Computed values

| crystal | functional | highest Stoner factor |
|---|---|---|
| B2 RuGa | linear response in LDA | 0.60 |